{"formula": "Li2TiN2", "sg": "I41/acd, No. 142", "xc": "r2SCAN meta-GGA", "bulk modulus [GPa]": 90}
{"formula": "Li11Ga4C24", "sg": "P-3m1, No. 164", "xc": "r2SCAN meta-GGA", "bulk modulus [GPa]": 105}
{"formula": "NbCo5", "sg": "P4/mmm, No. 123", "xc": "r2SCAN meta-GGA", "bulk modulus [GPa]": 223}
{"formula": "Cu7BeGe", "sg": "Cm, No. 8", "xc": "r2SCAN meta-GGA", "bulk modulus [GPa]": 152}
{"formula": "Nb2MoCN2", "sg": "Amm2, No. 38", "xc": "r2SCAN meta-GGA", "bulk modulus [GPa]": 340}
{"formula": "La2GeTe", "sg": "P42/mmc, No. 131", "xc": "r²SCAN+rVV10", "bulk modulus [GPa]": 57}
{"formula": "Ir3Pd13Sb16", "sg": "P-3m1, No. 164", "xc": "r2SCAN meta-GGA", "bulk modulus [GPa]": 122}
{"formula": "Zr16N17", "sg": "P-1, No. 2", "xc": "r2SCAN meta-GGA", "bulk modulus [GPa]": 249}